First-principles data

We ran r2SCAN+D3(BJ) on HITeZr (R3m, #160) and found that its elastic stiffness constant C13 is 8.33 GPa, its elastic stiffness constant C33 is 40.10 GPa, its elastic stiffness constant C44 is 10.15 GPa and its isotropic Poisson ratio (VRH) is 0.238. We ran rev-vdW-DF2 on Hf3S5Te (P31m) and found that its elastic stiffness constant C13 is 7.08 GPa, its elastic stiffness constant C33 is 31.87 GPa, its elastic stiffness constant C44 is 9.39 GPa and its isotropic Poisson ratio (VRH) is 0.211.